First-principles data

HSE06 hybrid DFT gives silicon substituting for indium together with added hydrogen near the amorphous HfO<sub>2</sub>/amorphous In<sub>2</sub>O<sub>3</sub> interface (distance from interface 1 into the amorphous In<sub>2</sub>O<sub>3</sub>: 3.1 Å) (remark: one site in one model; shallow levels aren't counted; includes a wider rearrangement of the stack) a stable charge state at the VBM of amorphous In<sub>2</sub>O<sub>3</sub> of 4 e and a stable charge state at the CBM of amorphous In<sub>2</sub>O<sub>3</sub> of 2 e.